| Crystal | Symmetry | System | Theory | Remark | Result |
|---|---|---|---|---|---|
| Cs₃KW₂S₈ | C2/c, monoclinic | - | HSE06+D3 | - | calculated band gap Eg 2.92 eV |
| rock salt scandium monoselenide | Fm-3m, cubic | (1 0 0) surface plane | r2SCAN | - | adsorption energy of the undissociated H₂ molecule with the r²SCAN meta-GGA -0.13 eV |
| Ti₃NiSi₃ | C2/m, monoclinic | (1 0 -1) surface plane, no spin | r2SCAN | - | work function Φ 3.83 eV |
| OsC₂O₂I₂ | Fdd2, orthorhombic | - | r2SCAN+rVV10 | - | density 5.36 g/cm³; energy above the convex hull of competing phases 37 meV per atom; E_coh 5.18 eV atom⁻¹ |
| NaBa₅(BO₃)₃Te | I4cm, tetragonal | - | HSE06 | - | calculated smallest valence-to-conduction band separation at the same k-point 2.35 eV; density 4.74 g/cm³ |
| Ba₃SrGe₂ | Pmc2₁, orthorhombic | (0 1 1) surface plane | r2SCAN | may be polar | surface formation energy 0.58 J/m^2 |
| Ba₆CuSb₂ | P-62m, hexagonal | (21-30) surface plane | r2SCAN | perhaps lowered by a distortion | surface formation energy 0.35 J/m^2 |
| La6Si2O3N6 | P-1 | - | r2SCAN+rVV10 | - | cell volume per atom 15.1 Å3/atom |
| CaSc₂Se₄ | R-3m, rhombohedral | - | HSE06 | - | calculated smallest valence-to-conduction band separation at the same k-point 3.09 eV; calculated energy gap including spin-orbit interaction 2.17 eV |
| Bi4O4Se3 | Amm2 | (013) surface | r2SCAN+rVV10 | - | surface formation energy 0.66 J/m^2 |
| Li₃Cu₂Al₅S₁₀ | P2₁, monoclinic | - | r2SCAN | - | magnetization M 0.00 μB per atom |
| Cd₃BeS₄ | I-42m, tetragonal | - | r2SCAN | - | density 4.47 g/cm³; energy above the convex hull of competing phases 32 meV per atom; E_coh 3.23 eV atom⁻¹ |